According to RPA (GPAW, free layers: 2, layers: 4), the O/Pt(111) system at an applied strain of +2.5% has an adsorption energy of oxygen at a coverage of 1/4 ML of -1.33 eV and an energy of adsorption of additional oxygen from 1/4 up to 1/2 monolayer coverage of -0.91 eV.
According to the mean of r2SCAN and BEEF-vdW, oxygen on a monolayer of Tc on Rh(111) has an adsorption energy of oxygen at a coverage of 1/4 ML of -3.64 eV, a surface-normal vibrational wavenumber of O at 1/4 ML of 503 cm⁻¹ and an energy of surface–subsurface layer interchange in the presence of chemisorbed O of 0.37 eV atom⁻¹.
According to r2SCAN (our DFT code, cutoff ev: 600, free layers: 3, k points: 16, layers: 7), adsorbed oxygen on a single-layer Mo skin on Pd(111) has an adsorption energy of oxygen at a coverage of 1/4 ML of -4.20 eV.
At the r2SCAN (VASP, free layers: 3, k points: 12, layers: 7) level, oxygen on a monolayer of Tc on Ir on Re(0001) shows an adsorption energy of oxygen at a coverage of 1/4 ML of -3.96 eV and a ΔWF at 1/4 ML coverage of -0.22 eV.
According to r2SCAN (VASP, four layers), O on 2 ML Cu/Co(0001) under +3% strain has an adsorption energy of oxygen at a coverage of 1/4 ML of -1.85 eV, an energy of adsorption of additional oxygen from 1/4 up to 1/2 monolayer coverage of -0.42 eV and an adsorption energy of oxygen on increasing the coverage from 1/2 to 1 ML of 1.03 eV.
According to BEEF-vdW (VASP, free layers: 3, k points: 12, layers: 6), the O/V(110) system at an applied strain of -3% has an adsorption energy of oxygen at a coverage of 1/4 ML of -4.82 eV and an energy of adsorption of additional oxygen from 1/4 up to 1/2 monolayer coverage of -4.02 eV.
According to RPA (VASP, free layers: 2, k points: 12, layers: 4), oxygen on Re(0001) at +3% strain has an adsorption energy of oxygen at a coverage of 1/4 ML of -3.81 eV.
At the r2SCAN (our DFT code, four layers) level, the O/Pd(111) system at an applied strain of +10% shows an adsorption energy of oxygen at a coverage of 1/4 ML of -1.64 eV and a ΔWF at 1/4 ML coverage of 0.58 eV.